Relaxed structures from a DFT study of In on Ge's site next to Si on Ge's site in Ge (Fd-3m); at the measured lattice

They can include metastable forms, forms that only their symmetry keeps from distorting, and reference structures, such as a clean host or a free molecule. Many lattices were held, and may come from another functional. Learned potentials proposed many of the starting structures, and made any amorphous part.

A supercell with the defect (62 Ge, 1 In and 1 Si atoms, charge -1), relaxed in r2SCAN:
64
Lattice="-11.3141 0.0001 0 -0.0001 11.3155 0 0 0 -11.3156" pbc="T T T"
Ge -10.613 0.713 -10.626
Ge -4.954 0.715 -10.605
Ge -7.763 3.533 -10.586
Ge -2.116 3.53 -10.626
Ge -10.61 6.38 -10.586
Ge -4.947 6.364 -10.611
Ge -7.779 9.196 -10.611
Ge -2.114 9.19 -10.605
Ge -6.361 2.113 -9.197
Ge -0.707 2.122 -9.197
Ge -9.2 4.943 -9.183
Ge -3.534 4.945 -9.2
Ge -6.367 7.777 -9.191
Ge -0.716 7.783 -9.197
Ge -9.199 10.611 -9.2
Ge -3.532 10.612 -9.198
Ge -7.767 0.709 -7.791
Ge -2.12 0.709 -7.773
Ge -10.616 3.527 -7.762
Ge -4.973 3.533 -7.795
Ge -7.786 6.357 -7.772
Ge -2.12 6.376 -7.791
Ge -10.61 9.171 -7.795
Ge -4.948 9.196 -7.779
Ge -9.184 2.095 -6.373
Ge -3.554 2.148 -6.39
Ge -6.375 4.943 -6.357
Ge -0.734 4.96 -6.374
Ge -9.2 7.769 -6.357
Ge -3.534 7.786 -6.359
Ge -6.358 10.611 -6.359
Ge -0.681 10.59 -6.39
Ge -10.564 0.65 -4.994
Ge -2.179 3.579 -4.994
Ge -4.933 0.712 -4.945
Ge -7.796 3.527 -4.941
Ge -10.616 6.348 -4.941
Ge -4.973 6.38 -4.949
Ge -7.763 9.171 -4.948
Ge -2.117 9.211 -4.945
Ge -3.554 4.976 -3.563
Ge -9.168 10.59 -3.563
Ge -6.36 2.122 -3.536
In -0.741 2.087 -3.502
Ge -9.183 4.96 -3.509
Ge -6.361 7.783 -3.528
Ge -0.707 7.784 -3.536
Ge -3.53 10.614 -3.499
Ge -7.786 0.709 -2.124
Ge -4.933 3.53 -2.127
Ge -10.564 3.579 -2.065
Ge -7.767 6.377 -2.123
Ge -2.119 6.358 -2.124
Ge -10.613 9.211 -2.127
Ge -4.954 9.19 -2.129
Si -2.194 0.634 -2.05
Ge -9.168 2.148 -0.689
Ge -3.529 2.085 -0.714
Ge -6.357 4.945 -0.709
Ge -0.681 4.975 -0.689
Ge -9.198 7.786 -0.709
Ge -3.532 7.783 -0.711
Ge -6.361 10.612 -0.711
Ge -0.744 10.615 -0.714

A supercell with the defect (62 Ge, 1 In and 1 Si atoms, charge -1), relaxed in HSE06:
64
Lattice="-11.3141 0.0001 0 -0.0001 11.3155 0 0 0 -11.3156" pbc="T T T"
Ge -10.614 0.71 -10.624
Ge -4.956 0.712 -10.603
Ge -7.766 3.532 -10.59
Ge -2.119 3.529 -10.624
Ge -10.611 6.378 -10.59
Ge -4.948 6.362 -10.61
Ge -7.781 9.196 -10.61
Ge -2.116 9.188 -10.603
Ge -6.361 2.117 -9.197
Ge -0.705 2.124 -9.197
Ge -9.197 4.947 -9.188
Ge -3.533 4.946 -9.198
Ge -6.364 7.78 -9.194
Ge -0.712 7.782 -9.197
Ge -9.197 10.611 -9.199
Ge -3.532 10.612 -9.196
Ge -7.769 0.711 -7.789
Ge -2.12 0.709 -7.774
Ge -10.613 3.53 -7.766
Ge -4.969 3.532 -7.792
Ge -7.783 6.361 -7.775
Ge -2.118 6.374 -7.789
Ge -10.611 9.175 -7.793
Ge -4.948 9.196 -7.777
Ge -9.184 2.1 -6.373
Ge -3.552 2.145 -6.387
Ge -6.371 4.947 -6.361
Ge -0.729 4.959 -6.373
Ge -9.197 7.773 -6.361
Ge -3.533 7.784 -6.36
Ge -6.36 10.611 -6.361
Ge -0.684 10.592 -6.387
Ge -10.565 0.65 -4.994
Ge -2.179 3.579 -4.994
Ge -4.935 0.71 -4.944
Ge -7.792 3.53 -4.945
Ge -10.613 6.351 -4.945
Ge -4.969 6.378 -4.947
Ge -7.766 9.175 -4.947
Ge -2.119 9.209 -4.944
Ge -3.552 4.973 -3.559
Ge -9.17 10.592 -3.559
Ge -6.361 2.124 -3.538
In -0.742 2.087 -3.501
Ge -9.184 4.959 -3.514
Ge -6.361 7.782 -3.531
Ge -0.705 7.783 -3.538
Ge -3.531 10.613 -3.498
Ge -7.785 0.709 -2.124
Ge -4.934 3.529 -2.125
Ge -10.564 3.579 -2.065
Ge -7.769 6.375 -2.125
Ge -2.12 6.358 -2.124
Ge -10.614 9.209 -2.125
Ge -4.956 9.187 -2.127
Si -2.195 0.633 -2.049
Ge -9.17 2.145 -0.691
Ge -3.531 2.083 -0.712
Ge -6.359 4.946 -0.71
Ge -0.684 4.973 -0.691
Ge -9.197 7.784 -0.71
Ge -3.532 7.782 -0.711
Ge -6.362 10.612 -0.711
Ge -0.746 10.613 -0.712

A supercell with the defect (62 Ge, 1 In and 1 Si atoms, charge -1), relaxed in PBEsol:
64
Lattice="-11.3141 0.0001 0 -0.0001 11.3155 0 0 0 -11.3156" pbc="T T T"
Ge -10.612 0.711 -10.625
Ge -4.955 0.714 -10.604
Ge -7.765 3.532 -10.589
Ge -2.118 3.531 -10.625
Ge -10.611 6.378 -10.589
Ge -4.948 6.363 -10.611
Ge -7.78 9.196 -10.611
Ge -2.115 9.189 -10.604
Ge -6.361 2.115 -9.197
Ge -0.705 2.124 -9.198
Ge -9.198 4.945 -9.186
Ge -3.532 4.946 -9.198
Ge -6.365 7.779 -9.193
Ge -0.714 7.782 -9.197
Ge -9.197 10.612 -9.198
Ge -3.532 10.612 -9.198
Ge -7.77 0.712 -7.789
Ge -2.119 0.709 -7.774
Ge -10.614 3.529 -7.764
Ge -4.97 3.532 -7.793
Ge -7.784 6.36 -7.775
Ge -2.117 6.374 -7.789
Ge -10.611 9.173 -7.793
Ge -4.948 9.196 -7.778
Ge -9.186 2.099 -6.371
Ge -3.552 2.146 -6.389
Ge -6.372 4.945 -6.36
Ge -0.729 4.957 -6.371
Ge -9.198 7.771 -6.36
Ge -3.532 7.784 -6.361
Ge -6.36 10.612 -6.361
Ge -0.683 10.592 -6.389
Ge -10.568 0.651 -4.99
Ge -2.178 3.575 -4.99
Ge -4.934 0.71 -4.946
Ge -7.794 3.529 -4.943
Ge -10.614 6.349 -4.943
Ge -4.97 6.378 -4.947
Ge -7.765 9.173 -4.947
Ge -2.118 9.21 -4.946
Ge -3.552 4.974 -3.56
Ge -9.169 10.592 -3.56
Ge -6.359 2.124 -3.538
In -0.744 2.085 -3.499
Ge -9.186 4.957 -3.513
Ge -6.361 7.782 -3.529
Ge -0.705 7.784 -3.538
Ge -3.531 10.613 -3.5
Ge -7.784 0.71 -2.124
Ge -4.934 3.531 -2.125
Ge -10.568 3.575 -2.066
Ge -7.769 6.374 -2.126
Ge -2.119 6.359 -2.124
Ge -10.612 9.21 -2.125
Ge -4.955 9.189 -2.128
Si -2.196 0.633 -2.049
Ge -9.169 2.146 -0.691
Ge -3.53 2.085 -0.713
Ge -6.36 4.947 -0.71
Ge -0.683 4.974 -0.691
Ge -9.197 7.784 -0.71
Ge -3.532 7.783 -0.711
Ge -6.361 10.612 -0.711
Ge -0.744 10.614 -0.713

A supercell with the defect (62 Ge, 1 In and 1 Si atoms, charge -1), relaxed in RPBE:
64
Lattice="-11.3141 0.0001 0 -0.0001 11.3155 0 0 0 -11.3156" pbc="T T T"
Ge -10.613 0.711 -10.627
Ge -4.954 0.713 -10.605
Ge -7.765 3.534 -10.588
Ge -2.118 3.53 -10.627
Ge -10.61 6.379 -10.588
Ge -4.948 6.364 -10.611
Ge -7.78 9.196 -10.611
Ge -2.115 9.189 -10.605
Ge -6.361 2.114 -9.197
Ge -0.705 2.124 -9.198
Ge -9.198 4.945 -9.186
Ge -3.533 4.945 -9.199
Ge -6.365 7.779 -9.193
Ge -0.714 7.782 -9.197
Ge -9.198 10.612 -9.199
Ge -3.532 10.612 -9.197
Ge -7.77 0.711 -7.789
Ge -2.119 0.709 -7.774
Ge -10.614 3.529 -7.764
Ge -4.971 3.533 -7.794
Ge -7.783 6.36 -7.775
Ge -2.118 6.374 -7.789
Ge -10.61 9.173 -7.794
Ge -4.948 9.196 -7.778
Ge -9.186 2.1 -6.371
Ge -3.552 2.145 -6.389
Ge -6.372 4.945 -6.36
Ge -0.729 4.957 -6.371
Ge -9.198 7.772 -6.36
Ge -3.533 7.784 -6.36
Ge -6.359 10.611 -6.36
Ge -0.684 10.592 -6.389
Ge -10.567 0.65 -4.991
Ge -2.179 3.576 -4.991
Ge -4.932 0.71 -4.945
Ge -7.794 3.529 -4.944
Ge -10.614 6.35 -4.944
Ge -4.971 6.379 -4.949
Ge -7.764 9.173 -4.949
Ge -2.118 9.211 -4.945
Ge -3.552 4.975 -3.56
Ge -9.169 10.592 -3.56
Ge -6.359 2.124 -3.538
In -0.748 2.081 -3.495
Ge -9.186 4.957 -3.513
Ge -6.361 7.782 -3.529
Ge -0.705 7.784 -3.538
Ge -3.529 10.615 -3.497
Ge -7.784 0.71 -2.125
Ge -4.932 3.53 -2.125
Ge -10.567 3.576 -2.065
Ge -7.769 6.374 -2.125
Ge -2.119 6.359 -2.124
Ge -10.613 9.212 -2.125
Ge -4.955 9.189 -2.128
Si -2.198 0.63 -2.046
Ge -9.169 2.146 -0.691
Ge -3.528 2.082 -0.715
Ge -6.359 4.946 -0.71
Ge -0.683 4.975 -0.691
Ge -9.198 7.785 -0.71
Ge -3.532 7.782 -0.711
Ge -6.361 10.612 -0.711
Ge -0.747 10.616 -0.715
